the gas-phase oxidative addition RhCp(CO) + SiH2Cl2 → RhH(SiHCl2)Cp(CO) was studied in ωB97X-D3(BJ), where its atomic charge of Rh in the first reactant from Hirshfeld population analysis equals 0.22 e, its length of the reacting Si–H bond in the second reactant equals 1.47 Å, its Si–H Mayer bond order in the second reactant (reacting bond) equals 0.94 and its Si Hirshfeld charge (reactant 2) equals 0.35 e. rocksalt MgO with 5 Mg replaced by Be in a supercell of 16 formula units (one SQS supercell relaxed to zero stress, P1 symmetry, pseudocubic a ≤ b ≤ c) was studied in PBEsol (remark: the same calculation in PBEsol on the r2SCAN+rVV10 structure missed its lab check), where its ε∞ along a equals 3.17, its b-axis optical permittivity equals 3.16 and its optical-frequency dielectric constant for E ∥ c equals 3.18. Within r²SCAN on an unrelaxed geometry taken from a crystal, gaseous Sc(C5H5)3 (from the crystal with space group P212121, 4 formula units per primitive cell, hypothetical packing copied from the Yb analogue) is found to have an energy of the S = 1 state relative to the S = 0 state of 194 kJ/mol. Within r²SCAN with HSE06 band edges, Zr on a lattice site (Zr_C) in cubic diamond (carbon) (remark: less sure for a partly filled d or f shell; the host's gap may be too narrow; not converged with the cell's size) is found to have a charge-state transition level (1−/0) referenced to the VBM of 4.76 eV and a charge-state transition level (1−/0) under the CBM of 0.54 eV. Within r2SCAN, a freestanding 1.24 nm (111) film of copper (Fm-3m) (slab of 6 atomic layers, ordered F adlayer (9 atoms/nm²) on the top surface, 300 K, transport along [10-1], projected onto atomic spheres) is found to have a ballistic conductance projected onto layer 6 from the top, normalized to the total of 17.0 %. Within r²SCAN+rVV10, the etch step (*Si)3Si• + COF2(g) → (*Si)3SiF + COF(g) (the dangling bond taking F from COF2) on H-terminated Si(111) (one H per surface Si atom) (1.15 nm² surface cell) (remark: its k-points omit Γ, so the gap may be too wide) is found to have a theoretical pre-reaction bandgap of the thin slab with surface states of 1.11 eV, a theoretical HOMO–LUMO gap of the thin slab at the transition state, including surface states of 0.72 eV and a theoretical E_LUMO − E_HOMO of the reacted thin slab (surface states counted, any gas product removed) of 1.42 eV. Shear displacement of 1/3[1-100] across the (0001) slip plane in carborundum (P63mc) (6H glide set, free hole density nh = 10×10²⁰ /cm³) was studied in r2SCAN (remark: not checked against measurements), where its unstable stacking-fault energy, relaxed only along the normal equals 2547 mJ/m², its fractional slip displacement at the energy maximum, relaxed only along the plane normal equals 0.5, its maximum restoring stress, relaxation along the plane normal only equals 45.02 GPa and its generalised stacking fault energy at complete slip, with relaxation restricted to the normal direction equals 1.5 mJ/m². Within transition-state theory on ωB97M-V//r²SCAN+rVV10, the reaction CHO2* + H2O → HCOOH + OH* at a full inhibitor layer of HCOOH (bound by HCOOH + NH2* → CHO2* + NH3; 4.3 per nm²) on amorphous Si3N4 film surface with NH2 and NH site densities of 4.3 and 4.3 nm⁻², respectively (1.16 nm² surface unit cell, gas-phase pressure of 10 Pa) (remark: r2SCAN+rVV10 missed its lab check on layers' densities and losses; its edge-sharing tetrahedra may be unusually reactive; one patch of a glass that a learned potential made; the slab has a lower form) is found to have an Arrhenius parameter Ea for the rate constant from the adsorbed state at 250 °C of 0.81 eV, a common logarithm of the forward reaction rate coefficient (per second, from the adsorbed state) at 250 °C of 3.1, a log10 kr (reverse reaction, kr in s⁻¹) at 250 °C of 7.3 and a log10 of the fraction of impinging molecules that react at 250 °C of -8.4. Within LDA, PrAlO3 perovskite (relaxed to zero stress, R-3c symmetry, referred to the pseudocubic cell with a ≤ b ≤ c) (remark: this method missed its lab check) is found to have a lattice parameter a of 3.732 Å, a unit cell parameter b of 3.732 Å, a c-axis lattice constant of 3.732 Å and a V/f.u. of 51.97 Å³. cyclo[CH2CH2CH2CHCH]* on Mo(110) was studied in r²SCAN+rVV10//rev-vdW-DF2 (remark: the same calculation in rev-vdW-DF2 missed its lab check on binding energies), where its harmonic-oscillator adsorption free energy at 10 Pa, 200 °C equals -0.80 eV, its harmonic-oscillator adsorption free energy at 10 Pa, 300 °C equals -0.52 eV and its harmonic-oscillator adsorption free energy at 10 Pa, 400 °C equals -0.24 eV. Al3Ni (Pnma) (r2SCAN cell and atomic positions, with b > a > c) was studied in r²SCAN + Boltzmann transport with a constant mean free path (remark: not checked against measurements), where its Δρ⊥/ρ0 (orbital, averaged over three axes, Bλ = 100 T·nm) equals 2.6 %, its Δρ⊥/ρ0 (orbital, averaged over three axes, Bλ = 1000 T·nm) equals 57 %, its orbital contribution to the longitudinal magnetoresistance at Bλ = 100 T nm, averaged over x, y and z equals 1.7 % and its orbital contribution to the longitudinal magnetoresistance at Bλ = 1000 T nm, averaged over x, y and z equals 26 %. Within r²SCAN+rVV10, the reaction HfI4 → HfI4* (between the inhibitors) at a full inhibitor layer of butanal (bound by butanal → C4H7O* + ½ H2; 3.8 per nm²) on bare Ru(0001) (1.57 nm² cell) (remark: not checked against measurements; the inhibitors move aside, over an unknown barrier; the top may be a constrained point on the way into the layer) is found to have a transition-state energy relative to the separated reactants of -0.32 eV and a transition-state energy relative to the adsorbed state of 0.31 eV. *CH3I → *CH3 + *I over W(110) was studied in r²SCAN+rVV10//rev-vdW-DF2 (remark: not checked against measurements), where its surface reaction energy ΔE, each adsorbate in its own cell equals -2.48 eV. Within a collision-limit estimate on PBE0-D3(BJ), the gas-phase reaction W(iPr)Cl5 → WCl5 + iPr (remark: not checked against measurements; spin-orbit coupling is treated only roughly; at the collision or kT/h limit) is found to have an upper bound on log10(k∞/s⁻¹) at 300 °C of 13.1 and an upper bound on log10(k∞/s⁻¹) at 400 °C of 13.1. Within optB88-vdW//r²SCAN+rVV10, the reaction Mo(PhEt)(PhEt·H)* + H2 → MoH(PhEt)* + PhEt·H2 on amorphous SiO2 with 4.1 OH per nm², carrying the product of O-H* + Mo(PhEt)2 → O-Mo(PhEt)(PhEt·H)* (1.45 nm² supercell) (remark: not checked against measurements; one patch of a glass that a learned potential made; the precursor's own reaction is doubtful; the slab has a lower form) is found to have an adsorbed-product state energy with respect to the isolated reactants of 0.52 eV, a reaction energy from the separated reactants to the separated products of 1.88 eV and an energy required to desorb the gaseous product of 1.36 eV. Within LAK on r²SCAN geometries, a Zn atom (bonded to 5 O; 3.71 Å from the defect) at an O vacancy (charge 0; the missing O was bonded to 2 In and 2 Zn; nearest metals Zn at 1.6 Å, In at 1.7 Å, In at 2.4 Å, Zn at 2.4 Å and Zn at 3.7 Å) in a-In–Ga–Zn–O with cation ratio In:Ga:Zn = 2:1:3 (remark: such values missed their lab check; a learned potential made the glass) is found to have a QCC C_Q for Zn-67 of 17.0 MHz. Within r²SCAN+rVV10, the reaction C5H7O2* + H2 → Hacac + H* at a full inhibitor layer of acetylacetone (enol) (bound by Hacac + OH* → C5H7O2* + H2O; 3.0 per nm²) on hydroxylated m-ZrO2(-111), bridging OH coverage 4.5 nm⁻² (1.33 nm² supercell) is found to have a H–O separation at the saddle point for the bond that forms of 1.00 Å, a H–Zr separation at the saddle point for the bond that forms of 2.08 Å, a H-H distance at the transition state, for a bond that the reaction breaks of 1.72 Å, a shorter of the two scissile oxygen–zirconium bond distances at the transition state of 2.32 Å, a longer of the two scissile O–Zr bond lengths in the TS geometry of 2.40 Å and a lower bound on ν_imag of the transition state of 632 cm⁻¹. Within binary-encounter-Bethe (BEB) theory on Hartree-Fock orbitals with an ωB97M-V threshold, gaseous MnMe2 (name: dimethylmanganese) (remark: not checked against measurements; its ionization threshold is unsure; Hartree-Fock's electronic state may differ from DFT's) is found to have a total cross section for ionization by electron impact at 70 eV of 9.81 Å², a total cross section for ionization by electron impact at 100 eV of 9.53 Å², a total cross section for ionization by electron impact at 200 eV of 7.65 Å², a total cross section for ionization by electron impact at 500 eV of 4.60 Å² and a total cross section for ionization by electron impact at 1000 eV of 2.83 Å². A freestanding 0.49 nm (11-20) film of cobalt metal (P63/mmc) (number of atomic layers: 4, T: 300 K, transport axis: [1-100]) was studied in PBEsol (remark: not checked against measurements), where its ballistic electrical conductance per unit width with a rigid -0.2 eV shift of the Fermi level equals 6.65 G₀/nm, its ballistic electrical conductance per unit width with a rigid -0.1 eV shift of the Fermi level equals 6.39 G₀/nm, its ballistic electrical conductance per unit width with a rigid +0.1 eV shift of the Fermi level equals 7.45 G₀/nm and its ballistic electrical conductance per unit width with a rigid +0.2 eV shift of the Fermi level equals 6.36 G₀/nm. Within optB86b-vdW on r²SCAN geometries, Fe migration by the vacancy mechanism in TiN (Fm-3m) (on N's site, paired with a vacancy of N, rich limits set by the pure elements or spontaneous vacancies, ignoring other compounds) (remark: the same calculation in r2SCAN missed its lab check; diffusion in real samples may be far faster) is found to have an activation energy of diffusion with equilibrium vacancies, Ti-rich of 2.40 eV and an activation energy of diffusion with equilibrium vacancies, N-rich of 4.92 eV. a free-standing (112) film of 8 cation layers cut from tetragonal (P42/nmc) HfO2 (indexed on a 3.6 × 3.6 × 5.2 Å cell, with 3 × (O added as a peroxide) on each face per 36 Å² cell) was studied in one-shot HSE06 on r²SCAN+rVV10 orbitals and geometries (remark: not checked against measurements; it may have no barrier to the lower form; only metastable; the k-mesh can miss a band edge), where its ionization energy averaged over both surfaces equals 8.18 eV, its E_vac − E_CBM averaged over both faces equals 3.49 eV and its theoretical band gap (counting any surface states) equals 4.70 eV. the insertion channel of the gas-phase SiH2 + Al(CH3)2Cl reaction leading to Al(SiH2CH3)(CH3)Cl was studied in ωB97X-D3(BJ), where its d(Al–C) of the broken bond in the product equals 3.58 Å, its MBO of the broken Al–C bond in the product equals 0.00, its interatomic distance R(Al-Si) of the newly created bond in the product equals 2.43 Å, its Mayer bond index for the Al-Si bond formed in the product equals 0.93, its interatomic distance R(Si-C) of the newly created bond in the product equals 1.88 Å and its Mayer bond index for the Si-C bond formed in the product equals 1.11. a Σ19 symmetric tilt boundary with boundary plane (331) and tilt axis [1-10] in CsCl-type IrAl was studied in r2SCAN (remark: not checked against measurements), where its W_sep (work of separation) equals 3.04 J m-2. A C atom (in C2H6Ga; bonded to 3 H and Ga; one of 2 alike) of the adsorbed product of the step O-H* + GaMe3 → O-GaMe2* + CH4 on hydroxylated α-Al2O3(0001) (15.3 bridging OH/nm²) (areal coverage of 0.73 per square nanometer) was studied in r²SCAN ΔSCF on r²SCAN+rVV10 geometries (remark: not checked against measurements; the product may have lower forms), where its C 1s core-level shift relative to C bonded to 3 H and Ga in gas-phase GaMe3 equals -1.36 eV, its initial-state part of the C 1s shift (relative to C bonded to 3 H and Ga in gaseous GaMe3) equals -0.46 eV and its final-state (screening) part of the C 1s shift (relative to C bonded to 3 H and Ga in gaseous GaMe3) equals -0.90 eV. Within rev-vdW-DF2, solid Zn4(C4H10NO)3(OMe)(Me)4 (C4H10NO has SMILES CCN([O-])CC) (molecular crystal, space group R3, 1 formula unit per primitive cell) (remark: this method missed its lab check on differences between like compounds) is found to have a ΔZPVE (solid → vapor) of -3.2 kJ mol⁻¹. A Zn atom (bonded to 4 O; 2.92 Å from the defect) at an O vacancy (charge 0; the missing O was bonded to 2 In and 2 Zn; nearest metals Zn at 1.6 Å, Zn at 1.8 Å, In at 1.9 Å, In at 2.8 Å and Zn at 2.9 Å) in a-In-Zn-O (cation ratio In:Zn = 1:3) was studied in r2SCAN (remark: not checked against measurements; a learned potential made the glass; with the core hole its sign may differ), where its initial-state contribution to the Zn 1s binding energy shift from the average over Zn atoms in the defect-free film equals 0.25 eV and its ΔEB(Zn 1s, initial state) with respect to the same site in the defect-free cell equals 0.06 eV. antipolar orthorhombic (Pbca) Hf0.5Zr0.5O2 (clamped to the polar phase's (111) plane at -2% biaxial strain, in its own lowest orientation, one quasi-random Hf16Zr16O64 cell) was studied in HSE06 on r²SCAN+rVV10 geometries (remark: not checked against measurements), where its film energy relative to the polar orthorhombic phase (Pca2_1) film equals -17.8 meV per formula unit. Within rev-vdW-DF2//PBE0-D3(BJ), the gas-phase reaction Ti(N(CH3)2)2Cl2 → Ti(CH3NCH2)Cl2 + HN(CH3)2 (remark: the same calculation in ωB97M-V missed its lab check on main-group barriers; the saddle lies below the separated products) is found to have an Eyring activation enthalpy at 298 K (single step) of 143.7 kJ mol⁻¹. Within rev-vdW-DF2//r²SCAN+rVV10, pyridine adsorbed on bare Cu2O(111) (0.81 intact molecules per nm²) is found to have an Ead (negative values indicate attraction to the surface) of -1.67 eV. H atom transfer from adsorbed W(OH)Cl4 to the Si-terminated (112) surface of tetragonal WSi2, leaving WOCl4* was studied in rev-vdW-DF2 (remark: this method missed its lab check; the surface itself rearranges; only an estimate, as no saddle converged), where its ETS − EIS, with the adsorbed reactant as initial state equals 0.84 eV. Within LAK on r²SCAN geometries, Ge-doped In2O3 (Ia-3, 6.25% of In sites substituted, 1.9×10²¹ cm⁻³) (periodic neutral impurity centers of point group -3, first coordination shell of 6 O, pristine r2SCAN lattice vectors, non-SOC calculation) (remark: the same calculation in HSE06 missed its lab check; another form is close in energy, and other methods may prefer it) is found to have a theoretical ΔEg (undoped host, same electron density, jellium background) of -0.014 eV, an upward shift of the absorption onset energy (pristine host, same electron density, uniform neutralising background) of 1.671 eV, an electron optical effective mass (undoped host, same electron concentration, jellium background) of 0.462 m₀ and an unscreened plasma energy Ep of the undoped host with an equal conduction-electron density on a uniform positive background of 2.39 eV. thermal ALD of NiSi on Ni/Si-terminated NiSi(111) from NiCp(NO), then SiH4, then H2 (doses: 10 Pa for 2 s then 100 Pa for 10 s then 100 Pa for 10 s, with 5 s purges) was studied in a mean-field microkinetic model on rev-vdW-DF2 (worse than guessing on published processes) (remark: this model missed its lab check; the model has no sink for the precursor's carbon, so any that stays limits growth; saturation is unsure, as dense layers rebuild the surface; no growth of NiSi, with solid Si3N4 favoured; that may be false, as this functional puts deposition too far uphill; not yet steady), where its net Ni loading per cycle at T = 100 °C equals 0.018 atoms/nm² and its net Si loading per cycle at T = 100 °C equals 0.00 atoms/nm².